Si–O bond cleavage in Si(OSiH3)(OH)2-OSiH3 (a cluster model of SiO2) by OH⁻ in aqueous solution, with 3 extra explicit water molecules and 1 M etchant, via an associative route / LC-ωPBE-D3(BJ)/SMD//B3LYP-D4 (remark: this method missed its lab check) / free energy of the pre-reaction complex with respect to the isolated reactants at 25 °C: -9.5 kJ mol⁻¹ / Gibbs energy of activation for TS1 measured from the separated reactants (Si-O formation and H transfer, 25 °C): 48.9 kJ mol⁻¹ / relative Gibbs energy of the intermediate adduct (25 °C, separated reactants taken as zero): 7.7 kJ mol⁻¹ / ΔG of TS2 vs. separated reactants (Si–O cleavage, 25 °C): 35.1 kJ mol⁻¹ / Gibbs free energy change from the separated reactants to the product complex at 25 °C: -9.1 kJ mol⁻¹
aqueous oxidation of the Si-H bond of Si(SiH3)(NH2)(OH)-H (a cluster model of silicon with nitrogen) by HO2⁻, stepwise oxidation mechanism, 3 additional explicit waters, etchant concentration 1 mol/L / r2SCAN-D4/SMD//B3LYP-D4 (remark: this method missed its lab check) / free energy of the pre-reaction complex with respect to the isolated reactants at 25 °C: -10.0 kJ mol⁻¹ / ΔG_TS1 relative to the sum of the isolated reactants (Si–O bond making, T = 25 °C): 17.3 kJ mol⁻¹ / relative Gibbs energy of the intermediate adduct (25 °C, separated reactants taken as zero): -0.9 kJ mol⁻¹ / ΔG‡ of TS2 for H transfer with O–H formation, Si–H cleavage and O–O cleavage at 25 °C, measured from the separated reactants: 0.7 kJ mol⁻¹ / Gibbs free energy change from the separated reactants to the product complex at 25 °C: -449.5 kJ mol⁻¹
the aqueous cleavage of the Si-O bond of Si(OSiH3)2(OH)-OSiH3 (a cluster model of SiO2) by acid hydrolysis with H3O⁺, 3 further explicit waters, etchant at 1 mol/L, associative path / ωB97M-V/SMD//B3LYP-D4 (remark: this method missed its lab check; probably too high, as the hydronium must stay beside the bond) / free energy of the pre-reaction complex with respect to the isolated reactants at 25 °C: 36.4 kJ mol⁻¹ / ΔG_TS1 relative to the sum of the isolated reactants (Si–O bond making, T = 25 °C): 85.3 kJ mol⁻¹ / ΔG of the first intermediate (adduct) vs. separated reactants at 25 °C: 83.9 kJ mol⁻¹ / G_rel of the 3rd TS (Si–O bond scission with H transfer, T = 25 °C, zero at isolated reactants): 88.2 kJ mol⁻¹ / Gibbs free energy change from the separated reactants to the product complex at 25 °C: 53.4 kJ mol⁻¹
cleavage of the Sn–O bond by the oxygen atom of NH2OH in a Sn(OH)3-OSn(OH)3 cluster representing SnO2 in water, 3 extra explicit H2O, [etchant] = 1 M, incoming ligand coordinates to the metal first / PBE0-D3(BJ)/SMD//B3LYP-D4 (remark: this method missed its lab check; includes the metal's uptake of water; the metal may hold too few waters; forms with a further bridge, which can be much lower, were left out) / free energy of the pre-reaction complex with respect to the isolated reactants at 25 °C: -73.3 kJ mol⁻¹ / ΔG_TS1 relative to the sum of the isolated reactants (Sn–O bond making, T = 25 °C): -44.5 kJ mol⁻¹ / ΔG(INT1) at 25 °C relative to separated reactants (scissile bond intact, incoming non-water ligand coordinated to the metal): -53.8 kJ mol⁻¹ / relative Gibbs energy of TS2 (2 H transfers, 25 °C, separated reactants = 0): -55.4 kJ mol⁻¹ / relative Gibbs energy ΔG of INT2 (bond uncleaved, incoming non-water group bound to the metal, 25 °C, separated reactants as zero): -84.0 kJ mol⁻¹ / Gibbs free energy of TS3 (2 H transfers) relative to the separated reactants at 25 °C: -38.7 kJ mol⁻¹
wet-etch step in which HF and H3O⁺ in water jointly break the Si-O bond of the SiO2 cluster model SiF3-OSi(OH)3, associative mechanism, 3 additional explicit waters, preformed etchant complex at 1 mol/L / LC-ωPBE-D3(BJ)/SMD//B3LYP-D4 (remark: this method missed its lab check) / free energy of the pre-reaction complex with respect to the isolated reactants at 25 °C: 24.3 kJ mol⁻¹ / ΔG_TS1 relative to the sum of the isolated reactants (Si–F bond making, T = 25 °C): 40.1 kJ mol⁻¹ / ΔG of the first intermediate (adduct) vs. separated reactants at 25 °C: 20.5 kJ mol⁻¹ / ΔG_TS2 relative to the free reactants (Si-O bond forming, T = 25 °C): 44.4 kJ mol⁻¹ / ΔG(IM2) relative to isolated reactants (adduct, T = 25 °C): 28.1 kJ mol⁻¹ / ΔG(TS3, H transfer) vs. separated reactants at 25 °C: 30.0 kJ mol⁻¹
splitting of GeF3-OSiH3 (model cluster for the oxide of SiGe) at its Ge–O bond by HF together with H3O⁺ in aqueous medium, associative mechanism, 3 additional explicit waters, preformed etchant complex at 1 mol/L / PBE0-D3(BJ)/SMD//B3LYP-D4 (remark: this method missed its lab check) / free energy of the pre-reaction complex with respect to the isolated reactants at 25 °C: 39.8 kJ mol⁻¹ / ΔG of the first intermediate (adduct) vs. separated reactants at 25 °C: 3.5 kJ mol⁻¹ / Gibbs energy change from the separated reactants to transition state 2 (formation of the Ge–O bond accompanied by hydrogen transfer) at 25 °C: 17.6 kJ mol⁻¹ / ΔG(IM2) relative to isolated reactants (adduct, T = 25 °C): -2.5 kJ mol⁻¹ / G_rel of the 3rd intermediate (adduct, T = 25 °C, zero at isolated reactants): -7.9 kJ mol⁻¹ / Gibbs free energy change from the separated reactants to the product complex at 25 °C: -2.7 kJ mol⁻¹
aqueous cleavage of the Si-Si bond of SiH3-SiH3 (a cluster model of silicon) by HF with HCl, microsolvated by 3 additional H2O, c(preassociated etchant) = 1 mol/L, direct path without an adduct / DLPNO-CCSD(T)/CBS//B3LYP-D4 plus ωB97M-V/SMD solvation (remark: this method missed its lab check) / free energy of the pre-reaction complex with respect to the isolated reactants at 25 °C: 33.5 kJ mol⁻¹ / transition-state free energy relative to infinitely separated reactants at 25 °C (Si–F bond forms as Si–Si bond breaks, with 2 H transfers): 118.5 kJ mol⁻¹ / Gibbs free energy change from the separated reactants to the product complex at 25 °C: -66.9 kJ mol⁻¹
Si–Sn bond cleavage in SiH3-SnH3 (a cluster model of SiGeSn) by HF2⁻ in aqueous solution, with 3 extra explicit water molecules and 1 M etchant, via an associative route / PBE0-D3(BJ)/SMD//B3LYP-D4 (remark: this method missed its lab check) / free energy of the pre-reaction complex with respect to the isolated reactants at 25 °C: 28.6 kJ mol⁻¹ / ΔG_TS1 relative to the sum of the isolated reactants (Si–F bond making, T = 25 °C): 60.6 kJ mol⁻¹ / ΔG of the first intermediate (adduct) vs. separated reactants at 25 °C: 43.4 kJ mol⁻¹ / ΔG(separated reactants → Int2) at 25 °C, with the bond cleaved and a new substituent on the central atom: 37.4 kJ mol⁻¹ / Gibbs free energy change ΔG from the free reactants to the 3rd intermediate (bond broken, central atom bearing a new group) at 25 °C: 37.8 kJ mol⁻¹ / free energy of the H-transfer transition state TS4 relative to the isolated reactants at 25 °C: 51.9 kJ mol⁻¹
the aqueous cleavage of the In-O bond of [In(OH)3-OSi(OH)3]⁻ (a cluster model of a silicate of In) by OH⁻, 3 further explicit waters, etchant at 1 mol/L, hydrolysis / PBE0-D3(BJ)/SMD//B3LYP-D4 (remark: this method missed its lab check; continuum solvation is poor at so high a charge; includes the metal's uptake of water; the metal may hold too few waters; forms with a further bridge, which can be much lower, were left out) / free energy of the pre-reaction complex with respect to the isolated reactants at 25 °C: -7.7 kJ mol⁻¹ / relative Gibbs free energy of the In–O cleavage TS at 25 °C (separated reactants = 0): 24.8 kJ mol⁻¹ / Gibbs free energy change from the separated reactants to the product complex at 25 °C: 7.7 kJ mol⁻¹
reaction of HCl with Ti(OH)3–OTi(OH)3 (model compound for TiO2) that cleaves the Ti–O linkage in aqueous solution, reactants plus 3 explicit H2O, preformed etchant complex conc. 1 M, incoming group attaches to the metal first / ωB97M-V/SMD//B3LYP-D4 (remark: this method missed its lab check; includes the metal's uptake of water; the metal may hold too few waters; forms with a further bridge, which can be much lower, were left out) / free energy of the pre-reaction complex with respect to the isolated reactants at 25 °C: -22.4 kJ mol⁻¹ / ΔG_TS1 relative to the sum of the isolated reactants (Ti–Cl bond making, T = 25 °C): -12.2 kJ mol⁻¹ / ΔG(INT1) at 25 °C relative to separated reactants (scissile bond intact, incoming non-water ligand coordinated to the metal): -14.5 kJ mol⁻¹ / ΔG of TS2 vs. separated reactants (H transfer, 25 °C): 24.4 kJ mol⁻¹ / relative Gibbs energy ΔG of INT2 (bond uncleaved, incoming non-water group bound to the metal, 25 °C, separated reactants as zero): 1.2 kJ mol⁻¹ / Gibbs energy ΔG of the Ti–O bond-breaking transition state TS3 at 25 °C referenced to infinitely separated reactants: 29.4 kJ mol⁻¹
aqueous cleavage of the In-O bond of In(OH)2(H2O)-OSi(OH)3 (a cluster model of a silicate of In) by acid hydrolysis with H3O⁺, 3 additional explicit water molecules, 1 M etchant, hydrolysis / r2SCAN-D4/SMD//B3LYP-D4 (remark: this method missed its lab check; includes the metal's uptake of water; the metal may hold too few waters; forms with a further bridge, which can be much lower, were left out) / free energy of the pre-reaction complex with respect to the isolated reactants at 25 °C: -61.7 kJ mol⁻¹ / relative Gibbs free energy of the In–O cleavage TS at 25 °C (separated reactants = 0): -22.1 kJ mol⁻¹ / Gibbs free energy change from the separated reactants to the product complex at 25 °C: -30.3 kJ mol⁻¹
aqueous cleavage of the Si-H bond of Si(OSiH3)2(SiH3)-H (a cluster model of silicon's native oxide) by F⁻, with 3 extra explicit water molecules and 1 M etchant, via an associative route / ωB97M-V/SMD//B3LYP-D4 (remark: this method missed its lab check) / free energy of the pre-reaction complex with respect to the isolated reactants at 25 °C: 22.6 kJ mol⁻¹ / relative Gibbs energy of the intermediate adduct (25 °C, separated reactants taken as zero): 19.8 kJ mol⁻¹ / free energy of the second transition state (Si–H bond breaking and hydrogen transfer) with respect to the isolated reactants at 25 °C: 71.4 kJ mol⁻¹ / Gibbs free energy change from the separated reactants to the product complex at 25 °C: -65.8 kJ mol⁻¹